formula, case, theory, remark, reaction energy from the separated reactants to the product [eV]
clean W(110), "etch step CH3F(g) → CH3 (on 3 W) + F (on 1 W) (CH3F breaking its C-F bond), cell area 1.13 nm²", rev-vdW-DF2//r²SCAN+rVV10, not checked against measurements, -2.56